Simulation summary

Task: estimate the PBEsol+D3(BJ) result for a sheet of SnGeSSe3 in Cm (2 layers) (remark: doubtful).
Answer: conduction band minimum below the vacuum level 5.56 eV